Calculations on hexagonal perovskite Ba5O15Ta4 (ion: Cu, by: interstitial) with the learned potential PET-MAD (on structures that it relaxed and DFT didn't) yield a MLIP-predicted E_m(Cu_i) of 1.50 eV. Calculations on HoOF (R-3m) (ion: Cu, by: interstitial) with the learned potential PET-OMat (on structures that it relaxed and DFT didn't) yield a MLIP-predicted E_m(Cu_i) of 2.10 eV and an E_m (Cu_i, 3D, MLIP) of 2.35 eV. With the learned potential PET-MAD (on structures that it relaxed and DFT didn't), we obtain for O7Sb2Sr2 (Imma, no. 74) (ion: Cu, by: interstitial) a MLIP-predicted E_m(Cu_i) of 1.28 eV and an E_m (Cu_i, 3D, MLIP) of 2.06 eV. With the learned potential PET-MAD (on structures that it relaxed and DFT didn't), we obtain for cubic pyrochlore Ge2O7Y2 (ion: Cu, by: interstitial) a MLIP-predicted E_m(Cu_i) of 2.14 eV and an E_m (Cu_i, 3D, MLIP) of 2.14 eV.